Computed values

Q: What does r2SCAN+rVV10 give for a (010) slab of monoclinic La$_{2}$CoAg (space group P2$_{1}$/m) (slab thickness = 11.1 Å)?
A: The γ$_{surf}$ is 0.99 J/m^2.

Q: What does r2SCAN+rVV10 give for a (010) slab of orthorhombic ZrCoGa$_{2}$ (space group Cmcm) (slab thickness = 9.4 Å)?
A: The γ$_{surf}$ is 2.03 J/m^2.

Q: What does HSE03 give for a (010) slab of monoclinic Sc$_{5}$HfN$_{6}$ (space group C2/m) (slab thickness = 14.2 Å) (remark: doubtful: it includes the strain energy of another functional's geometry)?
A: The γ$_{surf}$ is 2.88 J/m^2.

Q: What does HSE give for a (110) slab of tetragonal TaMo$_{8}$ (space group I4/mmm) (slab thickness = 13.3 Å) (remark: doubtful: it includes the strain energy of another functional's geometry)?
A: The γ$_{surf}$ is 3.28 J/m^2.

Q: What does GGA-PBEsol give for a (100) slab of orthorhombic Zr$_{2}$TiN (space group Immm) (slab thickness = 4.9 Å)?
A: The γ$_{surf}$ is 2.33 J/m^2.

Q: What does r2SCAN+SOC give for a (110) slab of orthorhombic MgHg$_{2}$SSe$_{2}$ (space group Cmc2$_{1}$) (slab thickness = 12.6 Å) (remark: doubtful: it includes the strain energy of another functional's geometry)?
A: The γ$_{surf}$ is 0.35 J/m^2.

Task: estimate the SCAN result for a (001) slab of orthorhombic PbTe$_{2}$ (space group Pnnm) (slab thickness = 9.5 Å) (remark: doubtful: it includes the strain energy of another functional's geometry).
Answer: γ$_{surf}$ 0.19 J/m^2

Q: What does r²SCAN give for a (001) slab of monoclinic VPt$_{4}$Pd$_{2}$ (space group C2/m) (slab thickness = 12.2 Å)?
A: The γ$_{surf}$ is 1.99 J/m^2.